Calculated properties

Formula & Symmetry & Functional & Remark & Result \\
\hline
AgFeS2 & I-4 & DFT (PBEsol) & without LO-TO splitting & ω_max(Γ) 397 1/cm \\
Fr2LuAgBr6 & Fm-3m & DFT (PBEsol) & - & average volume per atom 33.7 Å³/atom \\